Task: estimate the r2SCAN result for delafossite LuAgO₂.
Answer: magnetization M 0.00 μB per atom

Q: What does r2SCAN give for Rh₂InH₂ (space group I4/mmm)?
A: The magnetization M is 0.00 μB per atom.